DFT results

Calculations on Sc4ZnC2Bi (P-6m2, No. 187) with MACE-MPA-0 (machine-learned potential) yield a C44 of 39.75 GPa, an isotropic Poisson ratio (VRH) of 0.249, a polycrystalline longitudinal sound velocity of 4.958 km/s, a polycrystalline transverse sound velocity of 2.867 km/s and a Debye temperature derived from elastic moduli of 359.9 K.
With r2SCAN+SOC, we obtain for a neutral Th vacancy in ThIr2Ge2 (P4/nmm, No. 129) (40-atom cell, from the pure elements) (remark: doubtful: it includes the strain energy of another functional's geometry) a ΔE_f of 4.81 eV.
With HSE06, we obtain for a neutral Ag interstitial in RbAgPtF6 (P312, No. 149) (27-atom cell) a theoretical largest energy gap near the Fermi level of 2.967 eV and a theoretical highest occupied to lowest unoccupied eigenvalue gap of 0.000 eV.
With r2SCAN, we obtain for Si6CSn5 (C2, No. 5) a calculated density of 4.579 g/cm³, a mean nearest-neighbour distance of 2.310 angstrom, a lattice parameter along the a axis of 12.70 angstrom, a b of 5.718 angstrom, a unit cell dimension c of 8.131 angstrom and a lattice parameter β (conventional cell) of 108.0 deg.
With BEEF-vdW, we obtain for a (010) slab of ordered AlAs0.5Sb0.5 (R-3m, No. 166) (3.8 Å film) (remark: doubtful) a mean density of states in a window of roughly ±0.2 eV centred on E_F of 0.178 states/eV per atom.
With rVV10, we obtain for Hg substituting for Tl in Tl2SnF2Cl4 (C2/m) (1 in 8) a total spin magnetic moment of the cell of 1 μ_B and a max. atomic spin moment m_s of 0.502 μ_B.
With OFR2, we obtain for a (101) slab of Cr8Rh (I4/mmm, No. 139) (10.8 Å film) a workfunction of 3.98 eV.
With PBEsol, we obtain for a La-on-Ti substitution in spinel titanium disulfide (1 in 16) a lattice parameter along the a axis of 9.777 angstrom, a mean dopant-site bond length (CN = 6) of 2.789 angstrom and a lattice volume change on a per-atom basis of 4.901 %.
With PBEsol, we obtain for a Ti-on-Hf substitution in Hf4Co7Ge6 (Im-3m, No. 229) (1 in 8) a mean density of states in a window of roughly ±0.4 eV centred on E_F of 0.548 states/eV per atom.
Calculations on Ru3Pt2Ni (P3m1, No. 156) with HSE06 yield a theoretical band gap E_g of 0.00 eV.
Calculations on a (001) film of Mn4Al3 (about 10 Å thick ({100} on the underlying cubic axes), with Cd for the outermost Al) with LDA yield a mean density of states in a window of roughly ±0.2 eV centred on E_F of 0.824 states/eV per atom, a spin polarization near the Fermi level of 6.80 % and a max. atomic spin moment m_s of 0.258 μ_B.
With HISS, we obtain for TiSi3O8 (P3, No. 143) a theoretical largest energy gap near the Fermi level of 7.023 eV and a theoretical highest occupied to lowest unoccupied eigenvalue gap of 7.023 eV.
Calculations on a (10-10) slab of CoAl5 (P-3m1, No. 164) (9.7 Å film) with LDA (remark: doubtful) yield a workfunction of 4.18 eV.
With PBEsol+SOC, we obtain for a La-on-Mo substitution in wolframite-type nickel molybdate (1 in 4) (remark: not the ground state) a total spin magnetic moment of the cell of 4.995 μ_B, a max. atomic spin moment m_s of 1.471 μ_B and a maximum absolute local orbital moment of 0.157 μ_B.
Calculations on a (010) slab of La3Ni2Ge2 (Immm, No. 71) (8.6 Å film) with LDA (remark: doubtful: it includes the strain energy of another functional's geometry) yield a surface energy of 1.23 J/m2.
With PBEsol, we obtain for CuGaSn (R-3m, No. 166) a mean density of states in a window of roughly ±0.2 eV centred on E_F of 0.368 states/eV per atom.
Calculations on a (100) slab of RbAgO2 (C2/c, No. 15) (16.3 Å film) with r2SCAN+D3(BJ) yield an electron affinity χ of 4.50 eV.
With HISS, we obtain for a (10-10) slab of Mg2Ir3Sb (P-3m1, No. 164) (11.5 Å film) a mean density of states in a window of roughly ±0.2 eV centred on E_F of 0.271 states/eV per atom.
With r2SCAN+SOC, we obtain for TaPd2Zn (P4/mmm) a theoretical band gap E_g of 0.00 eV.
Calculations on a neutral C vacancy (site 3 of 3) in monoclinic V6C5 (C2/m, No. 12) (33-atom cell, C-rich) with r2SCAN yield a ΔE_f of 1.64 eV.
Calculations on the (11-20) surface of InGa2AlP4 (P3m1) (5.9 Å film) with r2SCAN+SOC (remark: doubtful: it includes the strain energy of another functional's geometry) yield a surface energy of 0.81 J/m2.
Calculations on a (101) slab of ThCr2Si2-type LaCo2P2 (10.6 Å film) with LDA (remark: doubtful: it includes the strain energy of another functional's geometry) yield a surface energy of 1.64 J/m2.
Calculations on a (010) slab of YSc4Hf (Amm2, No. 38) (9.8 Å film) with WC yield a mean density of states in a window of roughly ±0.2 eV centred on E_F of 1.600 states/eV per atom.
With r2SCAN, we obtain for RbPbTlBr6 (P312, No. 149) a m_e* of 1.09 m₀.